| Crystal | Case | Theory | Remark | Result |
|---|---|---|---|---|
| P-substituted InGaZnO₄ (R3m, 11.1% of the Zn sublattice, 1.4×10²¹ cm⁻³) | Ga and Zn ordered into separate layers, periodic C1h impurity centers in the neutral charge state, lattice vectors from r2SCAN before doping, SOC off | HSE06 on r²SCAN geometries | not checked against measurements; the host is distorted throughout the cell; another form is close in energy, and other methods may prefer it; the valence band edge is ill-defined | theoretical mean energy of the lowest impurity band in the gap above the valence band edge 0.20 eV; theoretical minimum energy of the lowest impurity band in the band gap, measured from the valence band maximum 0.15 eV; theoretical top of the lowest impurity-state band in the gap above the valence band maximum 0.25 eV; fractional occupation of the lowest impurity band within the gap 100 %; P character of the lowest in-gap impurity band 0.0 %; localization on the atoms neighbouring P of the lowest in-gap impurity band 29 % |
| In₂O₃ (Ia-3) doped with arsenic to 9.5×10²⁰ cm⁻³ (3.12% of the indium sites) | ordered neutral dopants, site CN = 6 (O neighbors), undoped-host lattice (r2SCAN), site sym. 1, w/o SOC | r2SCAN meta-GGA | not checked against measurements; another form is close in energy, and other methods may prefer it | theoretical mean energy of the lowest impurity band in the gap above the valence band edge 0.06 eV; theoretical minimum energy of the lowest impurity band in the band gap, measured from the valence band maximum 0.05 eV; theoretical top of the lowest impurity-state band in the gap above the valence band maximum 0.080 eV; fractional occupation of the lowest impurity band within the gap 100 %; As character of the lowest in-gap impurity band 0.0 %; localization on the atoms neighbouring As of the lowest in-gap impurity band 25 % |
| 4H-SiC (P63mc) with Cd on 2.78% of the C sites (1.3×10²¹ cm⁻³) | periodic array of neutral dopants, site beside 4 Si (hexagonal), at the undoped r2SCAN lattice, site symmetry 3m, no spin-orbit coupling | TASK on r²SCAN geometries | not checked against measurements; another form is close in energy, and other methods may prefer it | theoretical mean energy of the lowest impurity band in the gap above the valence band edge 1.80 eV; theoretical minimum energy of the lowest impurity band in the band gap, measured from the valence band maximum 1.66 eV; theoretical top of the lowest impurity-state band in the gap above the valence band maximum 1.87 eV; fractional occupation of the lowest impurity band within the gap 100 %; Cd character of the lowest in-gap impurity band 30 %; localization on the atoms neighbouring Cd of the lowest in-gap impurity band 28 % |
| 4H-SiC (P63mc) at a substitutional Ti doping level of 7.6×10²⁰/cm³ (1.56% of C lattice sites) | periodic supercell, dopant charge state q = 0, k site next to 4 Si, undoped r2SCAN cell parameters, site point group Cs, SOC not included | r2SCAN meta-GGA | not checked against measurements | theoretical mean energy of the lowest impurity band in the gap above the valence band edge 1.06 eV; theoretical minimum energy of the lowest impurity band in the band gap, measured from the valence band maximum 0.92 eV; theoretical top of the lowest impurity-state band in the gap above the valence band maximum 1.20 eV; fractional occupation of the lowest impurity band within the gap 100 %; Ti character of the lowest in-gap impurity band 45 %; localization on the atoms neighbouring Ti of the lowest in-gap impurity band 23 % |